orthorhombic Th$_3$Si$_4$ (Immm) by DFT (r2SCAN) -> modulus of rigidity 52 GPa, elastic modulus 133 GPa